Calculated properties

PBEsol predicts that BiOSbSr4 (space group No. 107) has a C13 of 22.09 GPa, a C33 of 59.40 GPa, a C44 of 23.23 GPa, a ν (Hill average) of 0.228, an isotropic aggregate VP of 3.724 km s⁻¹ and a polycrystalline transverse sound velocity of 2.212 km s⁻¹. PBEsol predicts that lithium tetraselenophosphate (space group No. 121) has a C13 of 26.62 GPa, a C33 of 28.65 GPa, a C44 of 14.09 GPa, a ν (Hill average) of 0.373, an isotropic aggregate VP of 3.423 km s⁻¹ and a polycrystalline transverse sound velocity of 1.540 km s⁻¹.